compound	functional	remark	result
fcc Ag(111)/orthorhombic CaH₂(100)	r²SCAN+rVV10	this method failed a lab check: work of separation	work of separation 0.986 J m⁻²
orthorhombic LiC(101) on a cubic BaSnO₃(110) substrate	r²SCAN+rVV10 with HSE06 band edges	-	valence band offset ΔEv (positive if lower in BaSnO₃) -0.0187 eV; conduction band offset ΔEc (positive if lower in BaSnO₃) 2.04 eV